Computed values

Q: What does r2SCAN+rVV10 give for the reaction Hf(NO3)4 → Hf(NO3)3* + NO3* at a full inhibitor layer of acetic acid (bound by AcOH + OH* → C2H3O2* + H2O; 6.7 per nm²), less one molecule per cell, on amorphous HfO2 with 6.7 OH/nm² (1.19 nm² cell) (remark: not checked against measurements; an unconfirmed saddle; one patch of a glass that a learned potential made)?
A: The transition-state energy (relative to the separated reactants) is 0.07 eV, the activation barrier (from the adsorbed state) is 1.71 eV and the shift of the transition-state energy by the inhibitor (inhibited less uninhibited surface, each at its best site) is 2.35 eV.